{"formula": "BaSrAl2Ga2O8", "sg": "P-3", "xc": "HSE06+BSE", "refractive index at 589 nm including excitonic effects": 1.854}
{"formula": "BaTa2As2O11", "sg": "R-3m", "case": "+1.2% biaxial strain in the (11-20) plane", "xc": "CAM-B3LYP", "calculated smallest direct gap [eV]": 7.550}
{"formula": "Ga2CuZr", "sg": "P4/nmm", "xc": "mBEEF", "ΔE_f [eV/atom]": -0.42}
{"formula": "CoTi5", "sg": "P4/mmm", "xc": "PET-OMat-S (machine-learned potential)", "remark": "without LO-TO splitting", "maximum zone-center phonon frequency (no LO-TO splitting) [1/cm]": 282}
{"formula": "Si2CSn", "sg": "Fmm2", "case": "under biaxial strain of +3% in the (010) plane, other dimensions fixed", "xc": "r2SCAN", "remark": "without LO-TO splitting", "maximum zone-center phonon frequency (no LO-TO splitting) [1/cm]": 652}
{"formula": "GeTiN2O", "sg": "I4mm", "xc": "AM05", "lowest q = 0 optical phonon frequency ν_opt (minus sign if imaginary) [1/cm]": 192.2}
{"formula": "Pt4AlTa", "sg": "F-43m", "xc": "r²SCAN+rVV10", "ΔE_f [eV/atom]": -0.20}
{"formula": "CsNaZnS2", "sg": "C2/c", "xc": "r2SCAN", "a-axis lattice constant [angstrom]": 7.696, "unit-cell parameter b [angstrom]": 12.29, "lattice constant c [angstrom]": 6.380, "ρ_calc [g cm⁻³]": 3.601, "mean distance to the closest neighbouring atom [angstrom]": 2.664, "lattice angle β of the conventional cell [°]": 119.2}
{"formula": "L1₁-ordered CuPt", "case": "3 GPa", "xc": "HSE06", "remark": "without LO-TO splitting", "maximum zone-center phonon frequency (no LO-TO splitting) [1/cm]": 235}
{"formula": "CdMgSeS", "sg": "Cc", "xc": "r2SCAN", "directionally averaged hole effective mass (harmonic mean) [mₑ]": 0.535, "highest Γ-point phonon frequency of the simulation cell [1/cm]": 344.2}
{"formula": "Au3RhHf2", "sg": "P4mm", "case": "[110] axis strained by +1%, remaining dimensions unchanged", "xc": "PBEsol", "remark": "without LO-TO splitting", "maximum zone-center phonon frequency (no LO-TO splitting) [1/cm]": 168}
{"formula": "SrVO2", "sg": "R-3m", "xc": "HSE06", "remark": "not the ground state", "calculated VBM–CBM gap [eV]": 1.66}